Simulation summary

Calculations on a neutral indium vacancy defect (VIn) (next to 2 N) in As₃In₄N (space group P4̄m2) (32-atom cell) with HISS (remark: doubtful: the moment doesn't fit the electron count, so bands are partly filled on this k-mesh) yield a theoretical E_LUMO − E_HOMO of 0.000 eV, a total spin magnetic moment of the cell of 2 Bohr magnetons and a largest atomic spin magnetic moment of 0.838 Bohr magnetons.
With vdW-DF2, we obtain for the neutral cobalt self-interstitial (Coᵢ) in CoCs₂FS₂ (space group P3̄m1) (24-atom cell) (remark: doubtful: the moment doesn't fit the electron count, so bands are partly filled on this k-mesh) a theoretical E_LUMO − E_HOMO of 0.000 eV.
With DFT-LDA, we obtain for a bismuth dopant on a tellurium site (BiTe) in a sheet of As₂SeTe₂ (1 in 24) a theoretical E_LUMO − E_HOMO of 0.000 eV.
Calculations on MgH6Cu3O6Cl2 (space group P-3m1) with HSE06 hybrid DFT yield a theoretical E_LUMO − E_HOMO of 3.789 eV and a largest atomic spin magnetic moment of 0.739 Bohr magnetons.